[optB88-vdW] In4Ga2TeSe5 (Cm), nanosheet, layer count 2: calculated minimum direct band gap = 0.809 eV
[optB86b-vdW] BiSbSe2Te (C2/m) (remark: doubtful: the gap is so narrow that the bands may be inverted): electron effective mass = 0.10 m0
[LDA] (100) RuIr5 surface (C2/m), 4.4 Å thick film: electronic density of states near the Fermi level (within about 0.2 eV) = 1.347 states/eV per atom
[PBEsol] InAlO3 (R32), F-for-O substitution (next to 2 Al and 2 In), substituted fraction x = 1/24: calculated largest gap near EF = 2.189 eV, calculated energy gap between occupied and unoccupied states = 0.000 eV
[PBE] HfSTe (P63mc), sheet, 1 layer (remark: doubtful: it includes the strain energy of another functional's geometry): formation energy = -1.05 eV atom⁻¹
[rev-vdW-DF2] boron monophosphide (BP) (P-6m2), neutral B-on-P antisite defect (site 2 of 2), periodic cell with 36 atoms (remark: doubtful): total spin magnetic moment of the cell = 0.146 μ_B, largest local spin magnetic moment μ_spin = 0.020 μ_B
[PBE] Hf2ZrSnTi4O16 (C2): formation energy = -2.96 eV atom⁻¹
[MACE-MPA-0 (machine-learned potential)] Si5CGe4 (Imm2): VRH shear modulus G = 35.01 GPa, Hill Young's modulus EH = 90.15 GPa
[PBE] ScGaAl2O6 (R3), neutral Al-on-Sc antisite, 40-atom cell: average outward displacement of the defect's nearest neighbors = -0.208 angstrom, displacement d_max of the most displaced host atom = 0.208 angstrom
[PBEsol] IrCu3Al5 (Imm2): volume per atom = 14.5 Å3/atom
[revPBE] θ-Al2O3 (C2/m), neutral Al vacancy (6-fold site), 30-atom cell, Al-rich (remark: doubtful: it includes the strain energy of another functional's geometry): formation energy = 11.80 eV
[PBE+D3(BJ)] Cs3La2LuS6 (C2/m): calculated energy band gap = 2.31 eV
[vdW-DF] InSc2N3 (P3m1), O-for-N substitution (next to 4 Sc), x_O = 8.33% (remark: doubtful: the moment doesn't fit the electron count, so bands are partly filled on this k-mesh): total spin magnetic moment of the cell = 0.778 μ_B, largest local spin magnetic moment μ_spin = 0.133 μ_B
[r²SCAN+D3(BJ)-ATM] AlIn2Ga5As8 (I-4m2): formation energy = -0.43 eV atom⁻¹
[PBEsol] CuPt-ordered Ga2PAs (R3m), (11-20) surface, 9.8 Å film: surface energy σ = 0.77 J m⁻²
[PBE] elemental iron (Fe) (Fm-3m), (001) surface plane, 13.6 Å thick film (remark: doubtful): WF = 4.92 eV [experiment: Fe (bcc, Im-3m): work function = 4.68 eV (single crystal, (001) face)]